First-principles data

Crystal & Space group & Case & Functional & Remark & Result \\
\hline
the gas-phase dissociation MoOClI → MoOI + Cl & - & - & CCSD(T)//ωB97X-D3(BJ) & not checked against measurements; some of this molecule's thresholds have a large triples correction & bond dissociation energy at 0 K 4.41 eV \\
P_Ni defect at a site 2.0 Å under the (111) surface of ferromagnetically ordered Ni & - & - & rev-vdW-DF2 & - & height of P above the clean surface's top atoms -1.98 Å; displacement of P from the lattice site 0.01 Å; distance from P to the nearest Ni 2.40 Å; Bader charge of P -0.19 e; change in the slab's magnetic moment -2.6 μB; largest displacement of a host atom 0.04 Å \\
oxygen vacancy near the a-SiO₂/a-InGaZnO₄ interface & - & 4.3 Å from interface 2 in a-SiO₂, coordinated by 2 Si & HSE06 & one site in one model; one charge is only metastable; includes a wider rearrangement of the stack; not converged with the cell's size; this method missed its lab check; includes rebonding & vertical level above valence band of amorphous InGaZnO4 (charge +1 to +2) 1.11 eV; relaxation energy after the vertical transition (charge +1 to +2) 3.57 eV; mass-weighted displacement ΔQ between the charge states (+2/+1) 16.2 amu^½ Å \\
gas-phase dissociation WCp2H → WCpH + Cp & - & - & PBE0-D3(BJ)//ωB97X-D3(BJ) & not checked against measurements & bond dissociation energy at 0 K 5.36 eV \\
HfO₂:Ba (3.12 cat%) in the monoclinic P21/c phase with compensating V_O on 1.56% of sites & - & in-plane lattice fixed to the polar phase's (111) plane at +3% biaxial strain, most stable orientation of this phase, one Hf₃₁BaO₆₃ special quasirandom structure & PBEsol & not checked against measurements & computed band gap (counting any defect levels) 3.92 eV \\
bond scission of adsorbed N₂H₄ that gives NH₂NH* and H* on rhodium (111) & - & - & rev-vdW-DF2 & not checked against measurements & reaction energy (each species adsorbed separately) -0.40 eV \\
monoclinic ZrO2(010) between TiN(001) electrodes with 5.5 more O per nm² & - & Ti atom (bonded to 1 O at 1.85 Å and 5 N at 2.11 to 2.34 Å; 2.0 Å from the defect's centre; in the electrode's outer plane) at an O vacancy (2.0 Å into the monoclinic ZrO2(010) from the electrode's outer plane) in a stack & PBEsol ΔSCF on r2SCAN geometries & atoms' shifts narrowly missed their lab check; one small model of the interface; includes a wider rearrangement of the stack; atoms move off their sites; the defect has rebonded away from its first site & core-level Ti 2p3/2 binding energy (from the Fermi level, calibrated to one measured line) 456.38 eV; core-level Ti 2p binding-energy shift (relative to the mean line inside the electrode without the defect) 0.89 eV; initial-state part of the Ti 2p shift (relative to the mean line inside the electrode without the defect) 0.76 eV; final-state (screening) part of the Ti 2p shift (relative to the mean line inside the electrode without the defect) 0.13 eV \\
CoAl & Pm-3m & free-standing 1.84 nm thick (100) film, 13 atomic layers, both faces Al-terminated, 300 K, current along [010] & r2SCAN on rescaled PBEsol geometries & not checked against measurements & ballistic conductance per width 11.9 G₀/nm; ballistic conductance per cross-sectional area 0.504 ×10¹⁵ S/m²; ratio to the bulk's ballistic conductance per area 1.21; ratio to the bulk's conductivity (at the same constant relaxation time) 1.31; share of the ballistic conductance in the majority spin channel 69 % \\
a regular As-As bond near the interface of Al2O3 on As-terminated In0.5Ga0.5As(001) & - & 1.2 Å into the In0.5Ga0.5As from interface 1, the upper As-terminated (001) face of In0.5Ga0.5As against Al2O3, total charge 0, reaction: among the atoms of As-As + HF, a step that breaks As-As, Al-O and F-H and forms As-As, As-H, Al-F and Al-F & HISS & one path at one site in one model; an end point may not be fully relaxed; not checked against measurements & reaction energy (final less initial state) -1.77 eV \\
single Ir adatom at a B-type step on Ir(111) with Al in every other edge site & - & - & transition-state theory on RPBE with r2SCAN+rVV10's prefactor & the same calculation in r2SCAN+rVV10 missed its lab check on barriers; the adatom is metastable, as it's lower once it enters or rearranges the surface; the added element's arrangement is assumed; the prefactor is assumed, and may be tenfold off & rate per path of descending the step by exchange (25 °C) 9.9e+08 s⁻¹; rate per path of descending the step by exchange (100 °C) 4.7e+09 s⁻¹; rate per path of descending the step by exchange (250 °C) 2.7e+10 s⁻¹; rate per path of descending the step by exchange (400 °C) 7.2e+10 s⁻¹ \\
organosilicate glass (SiCOH) with CH3/Si = 1/3 (Si₃₀C₁₀O₅₅H₃₀ model) & - & reaction Si-O + H2 → Si-H + H-O of one molecule with one Si-O bond, for one representative 1.61 Å Si–O bond, attacked Si coordinated by 4 O, leaving O by 2 Si, Si–O–Si angle 132° & PBE0-D3(BJ) on r2SCAN+rVV10 geometries & not checked against measurements; the glass is a bond-switching model & energy of the molecule beside the bond before it reacts (relative to the free gas and the empty glass) -0.13 eV \\
cubic MgO (magnesium monoxide) & Fm3̄m & interstitial In (Inᵢ), in the lowest-energy configuration along its migration path & r2SCAN & a rival form or path lies close; not checked against measurements & lowest principal value of the elastic dipole (positive if it expands the crystal) (charge +1, Fermi level at the valence band top) 37.0 eV; middle principal value of the elastic dipole (positive if it expands the crystal) (charge +1, Fermi level at the valence band top) 37.0 eV; highest principal value of the elastic dipole (positive if it expands the crystal) (charge +1, Fermi level at the valence band top) 45.7 eV \\
otherwise uncovered Si₀.₇₅Ge₀.₂₅(001)-2×1, commensurate with the silicon lattice at −1.0% strain & - & reaction Cl* + H* → HCl(g) (recombinative desorption) at the two atoms of one dimer (Ge-Cl and Ge-H), 2.36 nm² slab cell & transition-state theory on rev-vdW-DF2//r2SCAN+rVV10 & r2SCAN+rVV10 missed its lab check on barriers; one random arrangement of the alloy; the products lie above the transition state & log10 of the rate constant of crossing the barrier in s⁻¹ (400 °C) 2.9; log10 of the rate constant of crossing the barrier in s⁻¹ (600 °C) 5.3; log10 of the rate constant of crossing the barrier in s⁻¹ (800 °C) 6.8; log10 of the rate constant of crossing the barrier in s⁻¹ (1000 °C) 7.8 \\
initially bare β-Si3N4(10-10), after adsorbing 2.3 HCl per nm² & - & reaction HCl(g) → HCl(surface, split or whole), 1.32 nm² cell & (RPA+rSE)@PBEsol//r2SCAN+rVV10 & not checked against measurements; a rebuilt layer, which a real surface needn't reach & mean reaction energy (from zero up to this coverage) -4.13 eV \\
amorphous SiOCN network in which 11% of the atoms are hydrogen (simulation cell Si₄₀O₄₀N₁₈C₁₀H₁₄) & - & one NO molecule, at one cell's bottleneck, in a ring of 8 Si, 1 C, 2 N and 5 O atoms, centred 2.2 Å from the nearest atom of the undisturbed glass, closest contact O to H 2.24 Å & transition-state theory on r2SCAN+rVV10 & not checked against measurements; the glass is a bond-switching model; the search can miss sites where the gas takes an electron or reacts; may hold only below about 10^5 Pa; the top is approximate, as no saddle converged; uncertain by an order of magnitude or more; a real film may be far more permeable & log10 of the permeability in mol/(m s Pa) (that cell's, dilute gas, 25 °C) -16.6 \\
gaseous Se(OMe) & - & name: methoxoselenium & CCSD(T)//ωB97X-D3(BJ) & not checked against measurements & vertical ionization energy 8.89 eV; adiabatic ionization energy 8.74 eV; vertical electron affinity 1.63 eV; adiabatic electron affinity 1.85 eV; anion vertical detachment energy 1.96 eV \\
ZnInGaO4 & R3m & La on Zn's site, ordered model, charge +1, no free-carrier scattering, 1e20 defects/cm³, averaged over directions & PBEsol (partly with r2SCAN force constants) + T-matrix and Boltzmann transport & the same calculation in r2SCAN missed its lab check on dopants that give free carriers; the defect's scattering is probably a little low; the real, disordered material conducts heat much less well & lattice thermal conductivity at 200 K 20.8 W/(m K); lattice thermal conductivity at 400 K 10.7 W/(m K); lattice thermal conductivity at 600 K 7.38 W/(m K) \\
pyrrole adsorbed on Si0.5Ge0.5(100)-(2×1), with one H on each dimer atom & - & coverage 0.82 per nm², intact & r2SCAN+rVV10 & one random arrangement of the alloy & net Bader charge on the adsorbate 0.00 e; vacuum level shift on adsorption 0.11 eV \\
ferroelectric lithium metatantalate & R3c & Cu-for-Li substitution (Cu_{Li}) & DD-RSH-CAM & - & distance from the Cu atom to its nearest neighbour, O (charge +4) 1.91 Å; displacement of the Cu atom from the lattice site (charge +4) 0.18 Å; distance from the Cu atom to its nearest neighbour, O (charge +3) 1.95 Å; displacement of the Cu atom from the lattice site (charge +3) 0.25 Å; distance from the Cu atom to its nearest neighbour, O (charge +2) 1.98 Å; displacement of the Cu atom from the lattice site (charge +2) 0.27 Å \\
glassy In₂O₃ & - & In atom (bonded to 6 O at 2.14 to 2.32 Å), melt-quench model no. 2, without defects & LAK on r2SCAN geometries & such values missed their lab check, which had only other elements; a learned potential made the glass; the sign means little, as η is near 1 & quadrupole coupling C_Q of ¹¹⁵In 106 MHz \\
perovskite SrTiO3 with 2 La for Sr and 1 Sr vacancy in 8 formula units & - & lowest arrangement found, stress-free, space group P-4m2, pseudocubic axes a ≤ b ≤ c, single domain at 0 K and fixed strain & PBEsol & the same calculation in r2SCAN+rVV10 missed its lab check; omits the quantum motion that keeps real SrTiO3 non-polar & permittivity between fields of ±1 MV/cm (along c) 224; polarization induced by 1 MV/cm (along c) 19.75 μC/cm²; energy density stored at 1 MV/cm (along c) 6.41 J/cm³ \\
Cl in place of Al at the Σ = 9 (221) symmetric tilt grain boundary (tilt axis [11̄0]) in CsCl-type RuAl & - & one solute per 0.80 nm² of boundary area & r2SCAN & not checked against measurements & Rice-Wang change in the work of separation per solute atom (negative if embrittling) (solute left where the cleavage finds it) -2.68 eV; change in the work of separation per area (solute left where the cleavage finds it) -0.54 J/m²; free-surface segregation energy from a substitutional site in bulk RuAl (negative if bound) (solute left where the cleavage finds it) -3.86 eV \\
wurtzite aluminium nitride & P6₃mc & C-vacancy pair (C_{N}–V_{Al}), charge -1, spin 1/2, about Cs symmetry, nucleus: Al with 4 N at 1.86 to 1.89 Å, 1.89 Å from the atom with the most spin & r2SCAN on HSE06 geometries & this charge is never the stable one; the isotropic part lacks core polarization & isotropic ²⁷Al hyperfine coupling a -24.1 MHz; axial ²⁷Al hyperfine coupling b (A∥ = a + 2b) 0.99 MHz \\
N on O's site in amorphous In-Ga-Zn oxide (In:Ga:Zn = 1:1:2) & - & charge +1, as N bonded to an O, with O bonded to Ga at 1.91 Å, Ga at 2.01 Å, Zn at 2.26 Å, and N bonded to Zn at 1.94 Å, Zn at 2.01 Å, In at 2.18 Å & r2SCAN & a learned potential made the glass; the holes would rather be in the valence band & O-N bond length 1.564 Å; highest harmonic wavenumber of the defect's atoms, with the host held 691 cm-1; Bader charge of that O -0.95 e; Bader charge of that N -0.83 e \\